Computed values

crystal, symmetry, functional, atomic volume [Å³ per atom]
orthorhombic ordered In0.5Al0.5As, "Pmc2_1, no. 26", PET-OMat-S (machine-learned potential), 26.4